DFT results

amorphous Ga-Zn-O with Ga:Zn = 1:5, Zn atom (neighbours O at 1.91, 1.97, 2.02 and 2.16 Å; nearest metal Zn at 2.77 Å), pristine structure from quench run 3 by DFT-r2SCAN (remark: not checked against measurements; a learned potential made the glass) => initial-state Zn 1s binding energy relative to the average for zinc in the defect-free film -0.30 eV
amorphous Ga-Zn oxide (Ga:Zn = 1:2), Zn atom (bonded to 4 O; 2.90 Å from the defect) at an O vacancy (charge 0; the missing O was bonded to 2 Ga and 2 Zn; nearest metals Ga at 1.5 Å, Zn at 1.5 Å, Ga at 1.9 Å, Zn at 2.9 Å and Ga at 3.5 Å) by DFT-r2SCAN (remark: not checked against measurements; a learned potential made the glass; with the core hole its sign may differ) => initial-state Zn 1s binding energy relative to the average for zinc in the defect-free film 0.44 eV, initial-state Zn 1s core-level shift (CLS) from the same atom's binding energy in the pristine structure 0.06 eV